{"compound": "InAsSSe3", "space_group": "P1", "method": "DFT-PBEsol", "atomic volume [Å^3/atom]": 27}
{"compound": "CaLaS2F", "space_group": "P4/nmm", "method": "DFT-HSE06", "atomic volume [Å^3/atom]": 23}